Computed values

formula  symmetry  case  method  net magnetic moment [μB per atom]
Gd2CuO4  I4/mmm  -  optB86b-vdW+U+SOC  1.99
PrPd2In  Fm-3m  on the lattice of PrAg2In  r2SCAN  0.58